First-principles data

- CsCl-type RuSi: PBEsol (remark: doubtful) density of electronic states g(E) within roughly 0.4 eV on either side of the Fermi level 0.149 states/eV per atom